First-principles data

Sr₂ZrNbO₆ [P4/mmm] by PW91 → density of states within about 0.2 eV of the Fermi level 0.225 states/eV per atom
TiTaCo₂ [P4/mmm] by PBE → density of states within about 0.2 eV of the Fermi level 0.869 states/eV per atom, mean Fermi velocity 2.701 10⁵ m/s, Drude plasma energy (mean over directions) 4.506 eV, Drude plasma energy (in the basal plane) 4.973 eV, resistivity times mean free path, ρλ (mean over directions) 9.853 10⁻¹⁶ Ω m², resistivity times mean free path, ρλ (in the basal plane) 8.232 10⁻¹⁶ Ω m²
HfWO₄ [P4/mmm], +1.5% strain along the [001] axis, no transverse cell relaxation by revPBE → density of states within about 0.2 eV of the Fermi level 0.768 states/eV per atom
LaAuCdCu [F4̄3m], under 2 GPa by vdW-DF-cx → density of states within about 0.2 eV of the Fermi level 0.861 states/eV per atom, mean Fermi velocity 4.612 10⁵ m/s
Ta₂NbCN₂ [Amm2] by PBE → density of states within about 0.2 eV of the Fermi level 0.238 states/eV per atom
AlAg2Ni [Pmm2], at 12 GPa by PBEsol → density of states within about 0.2 eV of the Fermi level 0.389 states/eV per atom
CSi₃ [R3m] by PBE → density of states within about 0.2 eV of the Fermi level 0.183 states/eV per atom, mean Fermi velocity 6.502 10⁵ m/s
gold by PBEsol → density of states within about 0.2 eV of the Fermi level 0.285 states/eV per atom, mean Fermi velocity 13.37 10⁵ m/s, shear modulus (Hill average) 25.18 GPa, Young's modulus (Hill average) 72.03 GPa, elastic constant C11 191.3 GPa, elastic constant C12 163.4 GPa [experiment: shear modulus 27 GPa (approximate value), Young's modulus 74.5 GPa (fcc), C11 186 GPa (single crystal, 298 K, adiabatic), C12 157 GPa (single crystal, 298 K, adiabatic)]
Rh₆AgNi [P6̄m2] by LDA → density of states within about 0.2 eV of the Fermi level 1.800 states/eV per atom, spin polarisation near the Fermi level -18.59 %, largest spin moment on one atom 0.851 μB
Pd₅NiGe₃ [Amm2], -2.4% biaxial strain in (001), no Poisson relaxation by PBEsol → density of states within about 0.2 eV of the Fermi level 0.221 states/eV per atom, energy relative to the unstrained cell 21.62 meV/atom, mean in-plane stress, positive in tension -10.69 GPa
Co₃Ni₂Cu [P3̄m1] by rSCAN → density of states within about 0.2 eV of the Fermi level 0.875 states/eV per atom, spin polarisation near the Fermi level -67.72 %, largest spin moment on one atom 1.975 μB
Nb2VCN2 [P-3m1] by PBE → density of states within about 0.2 eV of the Fermi level 0.654 states/eV per atom, spin polarisation near the Fermi level 25.25 %, largest spin moment on one atom 0.734 μB, Drude plasma energy (mean over directions) 6.305 eV, Drude plasma energy (in the basal plane) 6.340 eV, Drude plasma energy (along c) 6.233 eV
NbMoSe₂Te₂, freestanding sheet by LDA → density of states within about 0.2 eV of the Fermi level 0.480 states/eV per atom
LaMnPS [P4/nmm], under 4 GPa by r2SCAN+rVV10 → density of states within about 0.2 eV of the Fermi level 0.299 states/eV per atom, spin polarisation near the Fermi level 5.95 %, largest spin moment on one atom 1.919 μB
V2HfCN2 [P3m1] by PBEsol → density of states within about 0.2 eV of the Fermi level 0.625 states/eV per atom
Zr₄HfCN₄ [R3m] by r2SCAN → density of states within about 0.2 eV of the Fermi level 0.315 states/eV per atom
Ta2Ru2PtCo3 [C2/m] by PBEsol → density of states within about 0.2 eV of the Fermi level 0.981 states/eV per atom
BaCuAs [P63/mmc], at 1 GPa by SCAN → density of states within about 0.2 eV of the Fermi level 0.075 states/eV per atom
Hf₃NbC₄ [Pm3̄m] by PBEsol → density of states within about 0.2 eV of the Fermi level 0.202 states/eV per atom, shear modulus (Hill average) 202.1 GPa, Young's modulus (Hill average) 486.3 GPa, elastic constant C11 583.6 GPa, elastic constant C12 117.6 GPa, elastic constant C44 183.8 GPa
Pt6SnSi [P4/mmm], at 1.5 GPa by PBEsol → density of states within about 0.2 eV of the Fermi level 0.334 states/eV per atom
AlCu [Pm3̄m] by PBEsol → density of states within about 0.2 eV of the Fermi level 0.322 states/eV per atom, mean Fermi velocity 8.945 10⁵ m/s, elastic constant C11 113.9 GPa, elastic constant C12 134.2 GPa, elastic constant C44 52.55 GPa
ZrNiGe₂ [Pmc2₁] by LDA (VWN) → density of states within about 0.2 eV of the Fermi level 0.570 states/eV per atom
Rb₂InCuCl₆ [Fm3̄m], biaxially strained by -1.2% in the (001) plane by PBEsol → density of states within about 0.2 eV of the Fermi level 0.113 states/eV per atom, energy relative to the unstrained cell 0.934 meV/atom, mean in-plane stress, positive in tension -0.568 GPa
TiTaSi₄ [Amm2] by WC → density of states within about 0.2 eV of the Fermi level 0.429 states/eV per atom